r²SCAN+rVV10 gives CsCd intermetallic (P-1, #2) a formation energy of -0.03 eV atom⁻¹.
G0W0 with spin-orbit coupling gives the barium magnesium fluoride Ba2Mg3F10 (C2/m, #12) a computed energy gap of 11.82 eV.
r2SCAN gives BaLa2PtO5 (P4/mbm) a lattice thermal conductivity along the a axis at 300 K from the Boltzmann transport equation with r2SCAN of 2.46 W/(m·K), a lattice thermal conductivity along the b axis at 300 K (BTE, r2SCAN) of 2.46 W/(m·K), a lattice contribution to the c-axis thermal conductivity at 300 K from Boltzmann transport theory at the r2SCAN level of 2.76 W/(m·K), a phonon MFP at 50% of cumulative κL at 300 K from the Boltzmann transport equation with r2SCAN of 7.1 nm, a r2SCAN-BTE orientationally averaged lattice thermal conductivity at 300 K in the isotopically pure limit of 2.57 W/(m·K) and a 4-phonon to total scattering rate ratio for heat-carrying modes (phonon BTE, r2SCAN, 300 K) of 12.0 %.
r2SCAN gives CaNiSi2 (Cmcm) a net magnetization of 0.00 Bohr magnetons per atom.
QSGW with the vertex gives the zinc aluminum sulfide Zn2Al2S5 (C2, #5) a quasiparticle band gap from QSGW including vertex corrections of 4.82 eV and a minimum direct band gap from QSGW with vertex corrections of 4.82 eV.
Boltzmann equation in r²SCAN+rVV10 gives the rubidium magnesium phosphide RbMg4P3 (P4/mmm, #123) a coherence fraction κC/(κP + κC) at 300 K from r2SCAN BTE calculations of 3.89 %, a max-to-min anisotropy ratio of the phonon thermal conductivity at 300 K from r²SCAN BTE calculations of 4.54, a lowest directional κL at 300 K (r2SCAN, phonon BTE) of 0.91 W/(m·K), an average phonon broadening relative to mode frequency at 300 K from the BTE with the r2SCAN functional of 1.93 % and an average κL at 300 K (BTE, r2SCAN) of 3.05 W/(m·K).
r²SCAN+U predicts that the strontium iron molybdenum oxide Sr3Fe2MoO9 (C2/m, #12) has a computed smallest valence-to-conduction band separation at the same k-point of 1.53 eV and a computed band-gap energy (incl. SOC) of 1.53 eV.
r2SCAN predicts that the manganese palladium sulfide Mn5PdS8 (F-43m, #216) has a ρ of 4.15 g/cm3, a ΔE vs. competing phases of 36 meV per atom, a cohesive energy Ec of 3.98 eV atom⁻¹ and a density of states at the Fermi energy of 0.35 per eV per atom.
HSE06 gives CdGaAsS (R3m, #160) (remark: with a line 86% as strong at 259 cm⁻¹) a wavenumber of the most intense infrared band calculated with HSE06 of 314 cm⁻¹.
r2SCAN predicts that the strontium zinc sulfide Sr2ZnS3 (Pnma, #62) has a ρ of 3.94 g/cm3, a ΔE vs. competing phases of 36 meV per atom and a cohesive energy Ec of 4.25 eV atom⁻¹.
derived from HSE06, and from the Bethe-Salpeter equation (on r²SCAN's bands, from G0W0's gap), with any spin-orbit correction predicts that Sr2MgGe2O7 (P-421m) has a first bright exciton energy with spin-orbit correction of 5.96 eV.
r²SCAN+rVV10 predicts that the (101) surface of strontium neodymium aluminum oxide SrNdAlO4 (I4mm, #107) has a surface energy per unit area of 1.79 J m⁻².
r2SCAN gives Mg2Cd3Se5 (Cmc21) a static εr of 8.4.
r²SCAN, for the best-conducting or the mean polarisation predicts that the palladium selenide Pd7Se4 (P21212, #18) (remark: above a zero of ε1 at 0.53 eV that is too damped to count) has a lowest plasmon resonance energy (max-conductivity or avg. polarization) of 17.50 eV.
r²SCAN, with HSE06's ε∞ gives the manganese tungsten oxide Mn3WO6 (R-3, #148) a frequency of the highest optical mode at the Γ point (LO–TO splitting included) of 783 cm⁻¹.
HSE06 predicts that the silver gallium aluminum telluride Ag2GaAlTe4 (I-4, #82) has a computed energy gap of 1.61 eV.